Simulation summary

## intergranular diffusion of Ru along the Σ5 (210)[001] symmetrical tilt boundary in fcc Ir
PBEsol results
remark: the same calculation in r2SCAN missed its lab check; not relaxed in its magnetic state
segregation energy from its most stable site in bulk Ir (negative if bound): -0.02 eV

## O diffusion along the coincidence interface of Ir(111) with TiN(001), near-coincidence 16:11 cell, rotated through 4.3°, TiN layer under 3.6% and 0.3% in-plane strain
r2SCAN results
remark: this method missed its lab check; an idealized interface
segregation energy from its most stable site in bulk Ir (negative if bound): -2.58 eV